First-principles data

G0W0@ωB97X-D3(BJ)//ωB97X-D3(BJ) run on gaseous MeNO2, name: nitromethane (remark: not checked against measurements) finished: binding energy of occupied level 8 (counted from the highest, with levels of like energy grouped) = 21.0 eV, binding energy of occupied level 9 (counted from the highest, with levels of like energy grouped) = 26.3 eV, binding energy of occupied level 10 (counted from the highest, with levels of like energy grouped) = 32.5 eV, binding energy of occupied level 11 (counted from the highest, with levels of like energy grouped) = 37.9 eV
binary-encounter-Bethe (BEB) theory on G0W0 levels//ωB97X-D3(BJ) run on gaseous SnOCl2, name: dichlorooxotin (remark: not checked against measurements) finished: electron-impact ionization rate coefficient (Maxwellian electrons, kT = 2 eV) = 2.1e-16 m³/s, electron-impact ionization rate coefficient (Maxwellian electrons, kT = 3 eV) = 2.1e-15 m³/s, electron-impact ionization rate coefficient (Maxwellian electrons, kT = 5 eV) = 1.5e-14 m³/s, electron-impact ionization rate coefficient (Maxwellian electrons, kT = 10 eV) = 8.1e-14 m³/s
RPBE//r2SCAN+rVV10 run on hydroxylated α-cristobalite SiO2(101) with 4.9 single silanols per nm², etch step (*O)3Si(OH) + HF(g) + H2O(g) → (*O)3SiF + H2O(g) + H2O(g) (HF replacing OH, with H2O as the proton's relay), 1.63 nm² cell (remark: not checked against measurements) finished: co-adsorption energy of both molecules before reaction (negative if bound) = -0.70 eV, reaction energy (from the separated reactants to the separated products) = -0.37 eV, reaction energy (from the separated reactants to the separated products, at the best site found) = -0.43 eV, reaction energy (from the separated reactants to the adsorbed products, before desorption) = -0.95 eV, desorption energy of both gaseous products = 0.59 eV
DD-r2SCAN run on zinc-blende indium monophosphide (space group F-43m), indium-site ruthenium (Ru_In), in its lowest form at each charge finished: lowest principal value of the elastic dipole (positive if it expands the crystal) (charge 0) = -9.7 eV, middle principal value of the elastic dipole (positive if it expands the crystal) (charge 0) = -9.2 eV, highest principal value of the elastic dipole (positive if it expands the crystal) (charge 0) = -3.7 eV
DFT (r2SCAN) run on P substituting for Ru at the Σ9 (221)[1-10] symmetric tilt grain boundary in CsCl-type RuAl, 1.25 solute atoms per nm² (remark: not checked against measurements) finished: segregation energy from the same sort of site in bulk RuAl (negative if bound) (most stable site) = -1.88 eV
DD-r2SCAN run on germanium-I, arsenic–carbon complex (As_Ge–C_Ge), net spin 0 μB at charge +1 and 1 μB at charge 0 (remark: a lower electronic state was found; the pair isn't bound at some charges; one vibration describes it poorly; such values missed their lab check) finished: Huang Rhys factor (charge +1, from the geometry of charge 0) = 23, effective phonon energy (charge +1, along the +1/0 configuration coordinate) = 26 meV, effective phonon energy (charge 0, along the +1/0 configuration coordinate) = 13 meV
r2SCAN+rVV10 run on otherwise clean GaAs(001)-β2(2×4), reaction PH2* + H* → PH* + H2(g) (elimination from an adsorbed fragment; the group's H leaves with the other site's H) at a threefold atom at the trench's edge and the dimer atom that it bears (Ga-PH2 and As-H), 2.55 nm² cell (remark: not checked against measurements; the path's product lies well above the lowest) finished: reverse barrier (from the adsorbed products) = 0.68 eV
DFT (r2SCAN) run on amorphous In-Ga-Zn-O (In:Ga:Zn = 4:1:1), O atom (bonded to 2 In and 1 Ga at 1.85 to 2.16 Å), defect-free, quenched sample 6 (remark: such values missed their lab check; a learned potential made the glass) finished: quadrupole coupling C_Q of ¹⁷O = 4.94 MHz, field-gradient asymmetry η = 0.54